rhombohedral Sb$_2$Te$_3$, antimony-site iron (Fe$_\text{Sb}$)
functional: r2SCAN+rVV10
nearest-neighbour distance d$_{NN}$ of Fe (neighbour: Te), charge 0: 2.74 Å
displacement of Fe from the lattice site in charge state 0: 0.16 Å
nearest-neighbour distance d$_{NN}$ of Fe (neighbour: Te), charge -1: 2.73 Å
displacement of Fe from the lattice site in charge state -1: 0.15 Å